crystal & space group & system & theory & distance from the Sb atom to its nearest neighbour, Te (charge +2) [Å] & displacement of the Sb atom from the lattice site (charge +2) [Å] & distance from the Sb atom to its nearest neighbour, Te (charge +1) [Å] & displacement of the Sb atom from the lattice site (charge +1) [Å] & distance from the Sb atom to its nearest neighbour, Te (charge 0) [Å] & displacement of the Sb atom from the lattice site (charge 0) [Å] \\
\hline
zinc-blende CdTe & F-43m & Sb on Cd's site & HSE06 & 2.83 & 0.03 & 2.88 & 0.18 & 2.89 & 1.03 \\